Simulation summary

Formula; Symmetry; Case; Functional; Remark; Surface energy [J/m²]; expt.
Y₃CoTe(110) surface; P2₁/m, monoclinic; 10.4 Å thin film; r2SCAN meta-GGA; doubtful: it includes the strain energy of another functional's geometry; 1.16; -
TaCoNiSi3; R3m; (11-20) surface, 3.9 Å film; r2SCAN meta-GGA; -; 2.06; -
MgLaSc₂Pd₄(112̄0) surface; R3̄m, rhombohedral; 6.8 Å thin film; HSE06 hybrid DFT; doubtful: it includes the strain energy of another functional's geometry; 1.15; -
V₂In(100) surface; I4/mmm, tetragonal; 6.3 Å thin film; DFT (PBEsol); -; 2.30; -
hcp tin(112̄0) surface; P6₃/mmc, hexagonal; 10.1 Å thin film; vdW-DF2; doubtful: it includes the strain energy of another functional's geometry; 0.36; Sn (I41/amd): mean surface energy 0.685 J/m² (at the melting point)
Ta₂NbWRu₂(100) surface; Cmmm, orthorhombic; 4.4 Å thin film; HSE06 hybrid DFT; doubtful: it includes the strain energy of another functional's geometry; 2.70; -
Y₂Sc₃GaN₆(100) surface; C2/m, monoclinic; 6.9 Å thin film; HISS; doubtful: it includes the strain energy of another functional's geometry; 0.92; -
cerium monoxide(001) surface; Fm3̄m, cubic; 9.8 Å thin film; DFT-LDA; doubtful: it includes the strain energy of another functional's geometry; 1.44; -